Simulation summary

| formula | space group | theory | computed minimum direct band gap [eV] | mass per unit volume [g/cm³] | E$_{compound}$ − E$_{competing}$ phases [meV/atom] |
|---|---|---|---|---|---|
| ordered Mg$_{0.8}$Zn$_{0.2}$O | #139 | HSE06 | 5.49 | 4.30 | 25 |